When Si substituting for Ru at the Σ5 (310)[001] symmetric tilt grain boundary in CsCl-type RuAl (one solute atom per 0.84 nm²) is calculated with DFT (PBEsol) (remark: not checked against measurements), the change in Griffith work of interfacial separation per solute atom (Rice-Wang, negative if embrittling), solute at the energetically preferred site on either fracture surface is -1.37 eV.
When Cu_5 on H-terminated Ge(100)-(2×1), one H per dimer atom (lowest-lying isomer found, unreacted with the support) is calculated with DFT (PBEsol) (remark: the same calculation in r2SCAN+rVV10 missed its lab check; rests on an intact structure that is metastable against reacting with the surface), the ΔE per atom relative to bulk metal is 1.19 eV, the average binding energy per atom of the supported cluster, free-atom reference (positive = bound) is 2.89 eV and the E_frag (3 + 2 atoms, fragments adsorbed) is 1.30 eV.
When MoO2Cl2 adsorbed on a full inhibitor layer of ethanol (bound by EtOH + OH* → C2H5O* + H2O; 4.5 per nm²), less one molecule per cell, on hydroxylated m-ZrO2(-111) with 4.5 × 10¹⁴ bridging OH/cm² (in-plane cell area 1.33 nm²) is calculated with r²SCAN+rVV10 (remark: not checked against measurements; includes a rearrangement of the surface), the molecular adsorption energy (negative if bound) is -2.21 eV.
When Mo replacing C (Mo_C) in 3C-SiC (space group F-43m) (+2 charge state, Mo displaced from the lattice site on relaxation, without phonon–carrier scattering) is calculated with PBEsol (partly with r²SCAN force constants) + T-matrix and Boltzmann transport (remark: the same calculation in r2SCAN missed its lab check on dopants that give free carriers; the defect's scattering is probably a little low; may not be converged in the phonon mesh; from a small supercell, whose images affect the defect strongly), the phononic thermal conductivity at 300 K with 1 × 10¹⁷ defects per cubic centimeter is 477 W m-1 K-1, the lattice thermal conductivity (LTC) with 1 × 10^18 defects/cm^3 at T = 300 K is 443 W m-1 K-1, the lattice thermal conductivity at 300 K for a defect concentration of 1 × 10¹⁹ cm⁻³ is 320 W m-1 K-1 and the lattice contribution to the thermal conductivity at 300 K with 1 × 10²⁰ defects per cm³ is 145 W m-1 K-1.